DFT results

| compound | symmetry | method | net magnetic moment [μB per atom] |
|---|---|---|---|
| V₅MoGe₂ (vanadium molybdenum germanide) | P4̄m2 | r2SCAN meta-GGA | 0.0 |
| Rb₃Ag₂NpBr₉ (rubidium silver neptunium bromide) | P3̄m1 | r²SCAN+rVV10 | 0.0 |
| CeThSe₂ (cerium thorium selenide) | I4₁/amd | r²SCAN+rVV10 | 0.0 |
| intermetallic MnCoRh₂ | P4/mmm | r2SCAN meta-GGA | 2.0 |
| GaRuF₆ (gallium ruthenium fluoride) | R3̄ | r2SCAN meta-GGA | 0.1 |
| ZrTi₄N₂ (zirconium titanium nitride) | R3̄m | r2SCAN meta-GGA | 0.0 |
| Co₆O₅F₇ | P1 | r²SCAN+U | 0.1 |
| CsCuCrCl₆ (cesium copper chromium chloride) | C2 | r²SCAN+U+rVV10 | 0.0 |
| Na₂CuO₂ (sodium copper oxide) | Immm | r2SCAN meta-GGA | 0.0 |
| Ba4Rh3Cu | Pmm2 | r2SCAN meta-GGA | 0.1 |
| intermetallic Sc₄Zn₃Sn | R3̄m | r2SCAN meta-GGA | 0.0 |
| SrGdAgTe₃ (strontium gadolinium silver telluride) | Cmcm | r²SCAN+rVV10 | 0.0 |
| Ni₈In₂P (nickel indium phosphide) | P4/mmm | r2SCAN meta-GGA | 0.0 |
| Cu₂HgI₅ (copper mercury iodide) | P1 | r²SCAN+rVV10 | 0.0 |
| K₂PaU₂S₆ (potassium protactinium uranium sulfide) | C2/m | r²SCAN+rVV10 | 0.6 |
| intermetallic Ba₅Ga₂ | Ibam | r2SCAN meta-GGA | 0.0 |
| Na₃Cr₂TiS₆ (sodium chromium titanium sulfide) | C2/m | r2SCAN meta-GGA | 0.0 |
| Gd₄Zn₃Si₅ (gadolinium zinc silicide) | Pmm2 | r2SCAN meta-GGA | 0.0 |
| MgCrF₅ (magnesium chromium fluoride) | P2₁2₁2₁ | r²SCAN+U | 0.4 |
| Rb₂BiCu₃F₁₂ (rubidium bismuth copper fluoride) | R3̄m | r2SCAN meta-GGA | 0.2 |
| LiEuPd₂As₂ (lithium europium palladium arsenide) | P3̄m1 | r2SCAN meta-GGA | 0.0 |
| intermetallic MoCo₃Al₂ | P4/mmm | r2SCAN meta-GGA | 0.0 |
| Co4Pt3 | I4/mmm | r2SCAN meta-GGA | 1.3 |
| Sr₃Fe₂PtO₉ (strontium iron platinum oxide) | P3̄m1 | r²SCAN+U | 0.7 |